Simulation summary

free-standing single-layer graphene, one impact of a neutral 5 eV H atom, normal incidence, aim line 1.10 Å off one topmost C and 1.11 Å off a second topmost C, 0 K, frame of greatest force on the projectile | r2SCAN+rVV10 on r2SCAN geometries (remark: not checked against measurements; one trajectory, not a mean) | potential energy relative to the slab at rest and the projectile at infinity 3.38 eV
Ni<sub>2</sub>Si (space group Pnma, #62), free-standing [001] nanowire (d = 0.76 nm), 30-atom Ni<sub>20</sub>Si<sub>10</sub> repeat unit, axial transport at 300 K | r2SCAN (remark: not checked against measurements; magnetic here, unlike the bulk, perhaps spuriously) | conductance in the ballistic limit 2.22 G₀ | ballistic conductance per unit cross-sectional area 0.378 ×10¹⁵ S/m² | (G<sub>bal</sub>/A)/(G<sub>bal</sub>/A)_bulk 0.625 | ratio of electrical conductivity to that of the bulk for a common constant relaxation time 0.310 | G↑/(G↑ + G↓) in the ballistic limit (↑ = majority spin) 49 %